First-principles data

crystal & case & functional & remark & result \\
\hline
clean molybdenum (110) surface & reaction MoCl5 → MoCl4* + Cl* at a full inhibitor layer of pinacolborane (bound by HBpin → BC6H12O2* + ½ H2; 2.6 per nm²), 1.54 nm² supercell, gas pressure 10 Pa & transition-state theory on rev-vdW-DF2//r²SCAN+rVV10 & not checked against measurements; each molecule is taken to wait as the bound ion; from a constrained structure, not a true saddle; the top may be a constrained point on the way into the layer; with estimated vibrations & log10 of the reactive sticking probability at 400 °C -5.6 \\
clean platinum (111) surface & reaction Ru(acac)3 → C15H20O6Ru* + H* (by C-H scission; Ru(acac)3 = tris(acetylacetonato)ruthenium), 1.67 nm² supercell, gas pressure 10 Pa & transition-state theory on optB88-vdW//r²SCAN+rVV10 & r2SCAN+rVV10 missed its lab check on sticking probabilities; its electronic state is in doubt & log10 of the reactive sticking probability at 250 °C -0.1 \\
bare W(110) & reaction [C8H17S]* + MoCl5 → Cl* + [C8H17S]MoCl4 at a full inhibitor layer of 1-octanethiol (bound by OctSH → C8H17S* + ½ H2; 6.1 per nm²), 1.48 nm² cell, gas at 10 Pa & transition-state theory on optB88-vdW//r²SCAN+rVV10 & not checked against measurements; a higher saddle may lie on the way; from a constrained structure, not a true saddle; the top may be a constrained point on the way into the layer; with estimated vibrations & log10 of the reactive sticking probability at 400 °C -24.7 \\
TiN(111) + 1 ML O (next-layer N sites) + 1/3 ML H (on O) & reaction O-H* + Hf(OtBu)4 → O-Hf(OtBu)3* + tBuOH (Hf(OtBu)4 = tetrakis(tert-butoxo)hafnium), 1.62 nm² supercell, gas pressure 10 Pa & transition-state theory on r²SCAN+rVV10 & this method missed its lab check on sticking probabilities; a lower, reacted state exists; no saddle was found & log10 of the reactive sticking probability at 250 °C 0.0 \\
wurtzite-structure (B4) CoO(0001) with 5.7 bridging OH per nm², standing in for the native oxide of cobalt & reaction C6H11O* + H2 → C6H12O + H* at a full inhibitor layer of 3-hexyne (bound by hexyne + H* → C6H11*; 2.8 per nm²), 1.40 nm² supercell, gas pressure 10 Pa & transition-state theory on r²SCAN+rVV10 & this method missed its lab check on layers' densities and losses & log10 of the reactive sticking probability at 250 °C -14.6 \\
Al$_{2}$O$_{3}$ (amorphous, 7.2 surface F per nm²) & reaction Mo(PhEt)2 → Mo(PhEt)* + PhEt (Mo(PhEt)2 = bis(ethylbenzene)molybdenum), 2.22 nm² supercell, gas pressure 10 Pa & transition-state theory on rev-vdW-DF2//r²SCAN+rVV10 & this method missed its lab check on sticking probabilities; a higher saddle may lie on the way; a lower path may exist; a structure isn't fully relaxed; one patch of a glass that a learned potential made; the saddle covers only part of the step; the slab has a lower form & log10 of the reactive sticking probability at 250 °C -16.2 \\
bare Cu(111) & reaction AlHMe2 → AlMe2* + H* (AlHMe2 = hydridodimethylaluminium) at a full inhibitor layer of aniline (bound by aniline → C6H6N* + ½ H2; 5.4 per nm²), less one molecule per cell,, 1.48 nm² cell, gas at 10 Pa & transition-state theory on rev-vdW-DF2//r²SCAN+rVV10 & not checked against measurements; with estimated vibrations & log10 of the reactive sticking probability at 250 °C 0.0 \\
Ru(0001), with a quarter layer of O in hcp hollows (2×2) & reaction MoO2Cl2 → MoO2Cl* + Cl* at a full inhibitor layer of (dimethylamino)trimethylsilane (bound by SiMe3(NMe2) → SiC3H9* + C2H6N*; 1.1 per nm²), less one molecule per cell,, 1.76 nm² cell, gas at 10 Pa & transition-state theory on rev-vdW-DF2//r²SCAN+rVV10 & not checked against measurements; an upper limit; with estimated vibrations & log10 of the reactive sticking probability at 400 °C 0.0 \\
pristine (110) surface of NiAl & reaction [C4H9S]* + MoCl5 → Cl* + [C4H9S]MoCl4 at a full inhibitor layer of butanethiol (bound by BuSH → C4H9S* + ½ H2; 6.5 per nm²), less one molecule per cell,, 0.92 nm² supercell, gas pressure 10 Pa & transition-state theory on rev-vdW-DF2//r²SCAN+rVV10 & not checked against measurements; a lower path may exist; each molecule is taken to wait as the bound ion; from a constrained structure, not a true saddle; the reference layer relaxed to a lower form; the top may be a constrained point on the way into the layer; with estimated vibrations & log10 of the reactive sticking probability at 400 °C -9.9 \\
methylated amorphous SiO2 (a model of SiOCH), with 2.8 Si-CH3 and 1.4 OH per nm² & reaction O-H* + Cu(hfac)2 → O-Cu(hfac)* + Hhfac (Cu(hfac)2 = bis(hexafluoroacetylacetonato)copper) at a full inhibitor layer of (dimethylamino)trimethylsilane (bound by SiMe3(NMe2) + H* → SiC3H9* + C2H7N; 0.7 per nm²), 1.45 nm² cell, gas at 10 Pa & transition-state theory on rev-vdW-DF2//r²SCAN+rVV10 & not checked against measurements; no saddle was found; one patch of a glass that a learned potential made; the products lie above the transition state; the slab may have a lower form; with estimated vibrations & log10 of the reactive sticking probability at 250 °C -11.6 \\
amorphous HfO2 with 6.7 OH per nm² & reaction O-H* + Hf(NO3)4 → O-Hf(NO3)3* + HNO3 at a full inhibitor layer of bis(dimethylamino)dimethylsilane (bound by SiMe2(NMe2)2 + H* → SiC4H12N* + C2H7N; 1.7 per nm²), less one molecule per cell,, 1.19 nm² cell, gas at 10 Pa & transition-state theory on optB88-vdW//r²SCAN+rVV10 & not checked against measurements; from a constrained structure, not a true saddle; one patch of a glass that a learned potential made; with estimated vibrations & log10 of the reactive sticking probability at 250 °C 0.0 \\
silicon (100)-(2×1) surface in which every dimer carries one NH$_{2}$ group and one hydrogen atom (NH$_{2}$ always on the same side of the row) & reaction N-H* + MoCl5 → N-MoCl4* + HCl, 1.18 nm² supercell, gas pressure 10 Pa & transition-state theory on rev-vdW-DF2//r²SCAN+rVV10 & this method missed its lab check on sticking probabilities; a higher saddle may lie on the way; the saddle covers only part of the step; the saddle may be that of another motion & log10 of the reactive sticking probability at 250 °C 0.0 \\
bare C54 TiSi$_{2}$(001) surface & reaction MoO2Cl2 → MoO2Cl* + Cl* at a full inhibitor layer of bis(dimethylamino)dimethylsilane (bound by SiMe2(NMe2)2 → SiC4H12N* + C2H6N*; 1.3 per nm²), 1.57 nm² supercell, gas pressure 10 Pa & transition-state theory on rev-vdW-DF2//r²SCAN+rVV10 & not checked against measurements; an upper limit; the slab has a lower form; with estimated vibrations & log10 of the reactive sticking probability at 400 °C 0.0 \\
model Ru native oxide: disordered RuO$_{2}$ overlayer on Ru(0001), 3.8 OH per nm² & reaction [C4H9S]* + MoCl5 → Cl* + [C4H9S]MoCl4 at a full inhibitor layer of butanethiol (bound by BuSH + OH* → C4H9S* + H2O; 3.8 per nm²), less one molecule per cell,, 1.57 nm² supercell, gas pressure 10 Pa & transition-state theory on r²SCAN+rVV10 & not checked against measurements; from a constrained structure, not a true saddle; its electronic state is in doubt; one patch of a glass that a learned potential made; the reference layer relaxed to a lower form; with estimated vibrations & log10 of the reactive sticking probability at 400 °C -1.0 \\
amorphous MoO$_{3}$ (OH coverage 4.1 nm⁻²) as native molybdenum oxide, functionalized via O-H* + MoOF$_{4}$ → O-MoOF$_{3}$* + HF & reaction MoOF3* + H2 → MoHOF2* + HF, 1.46 nm² supercell, gas pressure 10 Pa & transition-state theory on rev-vdW-DF2//r²SCAN+rVV10 & not checked against measurements; from a constrained structure, not a true saddle; one patch of a glass that a learned potential made; the precursor's own reaction is doubtful; with estimated vibrations & log10 of the reactive sticking probability at 250 °C -14.7 \\
clean rhodium (111) surface & reaction [C4H9S]* + MoCl5 → Cl* + [C4H9S]MoCl4 at a full inhibitor layer of butanethiol (bound by BuSH → C4H9S* + ½ H2; 7.0 per nm²), 0.99 nm² supercell, gas pressure 10 Pa & transition-state theory on optB88-vdW//r²SCAN+rVV10 & not checked against measurements; a surface atom is drawn up, over an unknown barrier; an inhibitor lifts off the surface, over an unknown barrier; from a constrained structure, not a true saddle; its electronic state is in doubt; r2SCAN+rVV10's magnetism here may be an artefact; with estimated vibrations & log10 of the reactive sticking probability at 400 °C -25.6 \\